Simulation summary

Crystal & Case & Method & Result \\
\hline
gas-phase ligand-exchange TS for SiF$_{4}$ + Zn(C$_{2}$H$_{5}$)$_{2}$ → SiF$_{3}$CH$_{2}$CH$_{3}$ + Zn(C$_{2}$H$_{5}$)F & singlet path & ωB97X-D3(BJ) & magnitude of the imaginary frequency 69 cm-1; F-Zn distance (additional bond between the two reactants) 2.30 Å; F-Zn Mayer bond order (additional bond between the two reactants) 0.14; total Hirshfeld charge on the first reactant's atoms -0.30 e \\
transition state of the gas-phase oxidative addition Ru(C2H5)Cp(CO) + CH4 → RuH(C2H5)(CH3)Cp(CO) & singlet path, step 1 of 2 & ωB97X-D3(BJ) & magnitude of the imaginary frequency 82 cm-1; total Hirshfeld charge on the first reactant's atoms 0.00 e \\
the transition state of the gas-phase ligand exchange Ir(acac)(CO)2 + SiCl4 → IrCl(CO)2 + SiCl3OC(CH3)(CHC(CH3)(O)) & singlet path, step 1 of 2; acac: acetylacetonate & ωB97X-D3(BJ) & magnitude of the imaginary frequency 54 cm-1; total Hirshfeld charge on the first reactant's atoms 0.18 e \\
transition state for the gas-phase addition reaction MoOCl$_{4}$ + HI → Mo(OH)Cl$_{4}$I & singlet path & ωB97X-D3(BJ) & magnitude of the imaginary frequency 1468 cm-1; total Hirshfeld charge on the first reactant's atoms -0.03 e \\
gas-phase ligand-exchange TS for SiBr$_{4}$ + AlH(CH$_{3}$)$_{2}$ → SiHBr$_{3}$ + Al(CH$_{3}$)$_{2}$Br & singlet path, step 2 of 2 & ωB97X-D3(BJ) & magnitude of the imaginary frequency 61 cm-1; Si-Al distance (additional bond between the two reactants) 2.95 Å; Si-Al Mayer bond order (additional bond between the two reactants) 0.15; total Hirshfeld charge on the first reactant's atoms -0.06 e \\
TS for the gas-phase reaction of HCl with Si(NH$_{2}$)(OSiH$_{3}$)$_{3}$ to give NH$_{3}$ and SiCl(OSiH$_{3}$)$_{3}$ & singlet path; second reactant: a molecular model of an amino group on oxide; surface modeled: silicon oxynitride & ωB97X-D3(BJ) & magnitude of the imaginary frequency 119 cm-1; total Hirshfeld charge on the first reactant's atoms -0.18 e \\
the transition state of the gas-phase ligand exchange WF6 + Al(CH3)3 → W(CH3)F5 + Al(CH3)2F & singlet path & ωB97X-D3(BJ) & magnitude of the imaginary frequency 130 cm-1; total Hirshfeld charge on the first reactant's atoms 0.18 e \\
transition state of the gas-phase reaction MoOCl4 + Si(OH)(CH3)(OSiH3)2 → Mo(OSi(CH3)(OSiH3)2)(OH)Cl4 & singlet path; second reactant: a molecular model of a silanol beside a methyl; surface modeled: a low-k organosilicate & ωB97X-V & magnitude of the imaginary frequency 1148 cm-1; total Hirshfeld charge on the first reactant's atoms 0.09 e \\
the transition state of the gas-phase protolysis RhCl3 + HI → RhCl2I + HCl & singlet path & ωB97X-D3(BJ) & magnitude of the imaginary frequency 522 cm-1; total Hirshfeld charge on the first reactant's atoms -0.34 e \\
TS for the gas-phase reaction of H$_{2}$O with SiH(OSiH$_{3}$)$_{3}$ to give H$_{2}$ and Si(OH)(OSiH$_{3}$)$_{3}$ & singlet path; second reactant: a molecular model of a hydride; surface modeled: silica & ωB97X-D3(BJ) & magnitude of the imaginary frequency 1218 cm-1; H-Si distance (additional bond between the two reactants) 1.90 Å; H-Si Mayer bond order (additional bond between the two reactants) 0.16; total Hirshfeld charge on the first reactant's atoms 0.17 e \\
the transition state of the gas-phase reaction Si(CH3)3(OCH3) + SiH3OH → Si(CH3)3(OSiH3) + CH3OH & singlet path; second reactant: a molecular model of a lone silanol, in its smallest model; surface modeled: silica & ωB97X-D3(BJ) & magnitude of the imaginary frequency 317 cm-1; total Hirshfeld charge on the first reactant's atoms 0.15 e \\
saddle point for WCl$_{5}$ + Si(OH)(NH$_{2}$)$_{3}$ → W(OSi(NH$_{2}$)$_{3}$)Cl$_{4}$ + HCl on the gas-phase potential energy surface & doublet path; second reactant: a molecular model of a silanol on nitride; surface modeled: silicon nitride & ωB97X-D3(BJ) & magnitude of the imaginary frequency 979 cm-1; total Hirshfeld charge on the first reactant's atoms -0.14 e; net spin population on the first reactant's atoms 1.00 \\